Task: estimate the LAK ΔSCF on r2SCAN geometries result for an O atom (neighbours Ga at 1.95 Å (which has 4 O), Ga at 1.95 Å (4 O), In at 2.25 Å (5 O), Zn at 2.32 Å (4 O); 1.58 Å from the defect) at an O vacancy (charge +2; the missing O was bonded to 1 In, 1 Ga and 1 Zn; nearest metals Ga at 1.9 Å, Zn at 2.1 Å, In at 3.0 Å, In at 3.1 Å and In at 3.4 Å) in amorphous In-Ga-Zn oxide (In:Ga:Zn = 1:2:1) (remark: not checked against measurements; a learned potential made the glass; the structure isn't a minimum in HSE06; includes a lasting rearrangement of the glass; without the cell's charged background, about 0.2 eV higher per unit of positive charge).
Answer: XPS chemical shift ΔEb of the O 1s level relative to its mean in the defect-free film 1.04 eV

Q: What does rev-vdW-DF2 give for the band of the bend of OH bonded to Al and Si (one mode per cell) at the reacting site after the step Al-O-H* + HfCl4 → Al-O-HfCl3* + HCl (earlier: AlMe3 monomer binds at O-H and loses Me as CH4, then H2O replaces the grafted group's Me with OH, releasing CH4 (twice)) on α-cristobalite SiO₂(101) surface with 4.9 single silanol groups per nm² (1.6 nm² supercell) (remark: not checked against measurements; the product may have lower forms)?
A: The IR intensity per cell from the dynamic dipole normal to the surface is 110 km/mol.

Task: estimate the HSE06 result for a vacancy–F defect pair (V_Hf–F_O) in zircon-type HfSiO₄ (charge 0, spin 1/2, about C1 symmetry, nucleus: O with 1 Si at 1.63 Å and 2 Hf at 2.11 to 2.28 Å, 2.82 Å from the atom with the most spin) (remark: this charge is never the stable one).
Answer: integrated p spin density inside the atomic PAW sphere 0.019 electrons

Q: What does HSE06 on r2SCAN geometries give for an O atom (bonded to 1 In and 2 Ga; 3.68 Å from the defect) at an O vacancy holding one H (charge -1; as H on metal; the missing O was bonded to 3 In; nearest metals In at 1.7 Å, In at 1.7 Å, In at 2.2 Å, Zn at 3.1 Å and Zn at 3.3 Å) in amorphous InGaZnO4 of low density (4.75 g/cm³) (remark: such values missed their lab check; a learned potential made the glass; it may ionize in a larger cell; metals trap two of the electrons, and in HSE06 such forms are almost never as stable as charge +1)?
A: The nuclear quadrupole coupling constant C_Q of ¹⁷O is 5.56 MHz.

Task: estimate the BEEF-vdW on rescaled rev-vdW-DF2 geometries result for H substituting for one Mo atom at a depth of 1.5 Å in Si-terminated Mo₃Si(110) (H against the vacancy wall, formation of the vacancy counted) (remark: the same calculation in rev-vdW-DF2 missed its lab check on pure metals).
Answer: substitution energy of H for Mo, H from gaseous ½ H₂, Mo returned to solid Mo 2.05 eV and solute segregation energy (zero at the corresponding site 4.1 Å deep, negative where this site is more stable) -0.27 eV

Q: What does r2SCAN+rVV10 on rescaled r2SCAN geometries give for interstitial N in MoP (P-6m2) (under 1 bar of N2, if no compound forms) (remark: not checked against measurements)?
A: The common logarithm of the equilibrium N-to-host atom ratio in solid solution at 100 °C is -38.1, the common logarithm of the equilibrium N-to-host atom ratio in solid solution at 400 °C is -23.2 and the common logarithm of the equilibrium N-to-host atom ratio in solid solution at 800 °C is -16.3.

Task: estimate the transition-state theory on ωB97M-V//r2SCAN+rVV10 result for the reaction Al(CH3)3(g) → Al(CH3)2* + CH3* (dissociative adsorption; Al(CH3)2 goes to the Sb atom and CH3 to the In atom) at two bonded surface atoms (bare In and bare Sb) on clean InSb (110) (surface cell area 1.80 nm²) (remark: r2SCAN+rVV10 missed its lab check on barriers).
Answer: log10 of the gas-surface reaction rate in s⁻¹ per free site at a reactant gas pressure of 1 Torr and 300 °C 3.6, log10 of the gas-surface reaction rate in s⁻¹ per free site at a reactant gas pressure of 1 Torr and 400 °C 3.1, log10 of the gas-surface reaction rate in s⁻¹ per free site at a reactant gas pressure of 1 Torr and 500 °C 2.8, log10 k (s⁻¹) for barrier crossing from the adsorbed state, 300 °C 9.9, log10 k (s⁻¹) for barrier crossing from the adsorbed state, 400 °C 10.3 and log10 k (s⁻¹) for barrier crossing from the adsorbed state, 500 °C 10.6

Task: estimate the r2SCAN result for HfO₂ in the antipolar Pbca structure, dual-substituted on the cation sublattice with 6.25% La and 6.25% Ta (on a (001) polar-phase template at -2% epitaxial strain, in its own energetically favored orientation, one Hf₂₈La₂Ta₂O₆₄ quasirandom configuration) (remark: not checked against measurements).
Answer: energy relative to the polar o-phase (Pca2_1) film -41.9 meV per formula unit

Q: What does harmonic transition-state theory on r2SCAN+rVV10//rev-vdW-DF2 give for the reaction AlH3(N(CH3)3)* → AlH2(N(CH3)3)* + H* on Al-terminated Al3Ti(110) precovered with 7.1 Br per nm² (1.4 nm² surface supercell) (remark: the same calculation in rev-vdW-DF2 missed its lab check on clean surfaces' barriers; the surface itself rearranges; an adsorbed state may be short-lived; the layer has a lower arrangement that the search missed; the layer rearranges into a higher form than its reference, and a lower one may exist; the search may have missed a lower arrangement of the layer; may include a further rebuilding of the surface; may be too fast, as any rise to the separated fragments isn't counted)?
A: The log10(k1/s⁻¹), forward step, T = 200 °C is 9.8, the log10(k1/s⁻¹), forward step, T = 300 °C is 10.3 and the log10(k1/s⁻¹), forward step, T = 400 °C is 10.7.

Q: What does r2SCAN give for an unsupported 0.71-nm-thick nanosheet with (111) faces, made of Ag (Fm-3m, #225) (3 atomic planes, ordered array of 6.9 H adatoms per nm² on the upper surface) (remark: the adsorbed layer is unstable against desorbing as molecules)?
A: The H height above the topmost atom of the film is 0.81 Å and the minimum distance between adsorbed H and its nearest Ag neighbor is 1.88 Å.

Q: What does HSE06 give for an O-vacancy defect near the SiO₂–4H-SiC(1-100) interface (within a-SiO₂, 5.5 Å beyond interface 1, first shell of 2 Si) (remark: one site in one model; this method missed its lab check)?
A: The A_iso(29Si) of the atom with the highest spin population, q = +1 is -1085.2 MHz.

Q: What does HSE06 (partly with r2SCAN force constants) + T-matrix and Boltzmann transport give for a Cu substitutional on Sn (Cu_Sn) in rutile SnO₂ (orientation-averaged, defect charge -1, spin moment 2 μB, concentration 1·10²⁰ cm⁻³, neglecting scattering by free electrons and holes) (remark: the same calculation in r2SCAN missed its lab check on dopants that give free carriers; the defect's scattering is probably a little low; leaves out scattering by the defect's spin or reorientation)?
A: The κL (300 K, boundary MFP 20 nm) is 11.3 W/(m·K), the κL (300 K, boundary MFP 100 nm) is 20.9 W/(m·K) and the κL (300 K, boundary MFP 1000 nm) is 32.8 W/(m·K).

Task: estimate the r2SCAN ΔSCF result for the O atom (of those within 4 Å) whose 1s level changes most at an O vacancy holding one H (charge -1; with two electrons trapped on metals) in amorphous In-Ga-O with In:Ga = 1:5 (remark: not checked against measurements; a learned potential made the glass; some sites may ionize in a larger cell; some sites aren't minima in HSE06; some sites include a lasting rearrangement of the glass; most sites are probably less stable than at charge +1).
Answer: site-to-site variation (1σ) in the O 1s core-level shift across 29 sites 0.51 eV

Q: What does HSE06//r2SCAN+rVV10 give for diamond(111), with one H on each top C atom, after adsorbing 4.6 H per nm² (surface unit cell of 0.88 nm²) (remark: a rebuilt layer, which a real surface needn't reach; r2SCAN+rVV10 missed its lab check on level shifts)?
A: The vacuum potential energy step change from the unmodified surface, relative to the deep-slab potential is 0.02 eV.

Q: What does DD-PBE0 on HSE06 geometries give for Cd on Ga's site next to Mn on Ga's site in wurtzite GaN (P63mc) (charge -1, spin 2, about Cs symmetry, nucleus: Mn with 4 N at 1.87 to 2.01 Å, part of the defect and with the most spin) (remark: not checked against measurements)?
A: The manganese-55 quadrupolar coupling constant is -31.1 MHz.

Task: estimate the HSE06 result for a Si–Si defect pair (Si_Hf–Si_Hf) in polar orthorhombic HfO₂ (Pca2₁, #29) (charge +1, spin 1/2, about C1 symmetry, nucleus: Hf with 7 O at 2.09 to 2.26 Å, 3.71 Å from the atom with the most spin) (remark: a lower, rearranged state exists; the electron may be partly the host's own; the isotropic part lacks core polarization).
Answer: ¹⁷⁷Hf A-tensor eigenvalue of smallest magnitude -3.76 MHz, ¹⁷⁷Hf A-tensor eigenvalue of intermediate magnitude -4.40 MHz and ¹⁷⁷Hf A-tensor eigenvalue of largest magnitude -4.50 MHz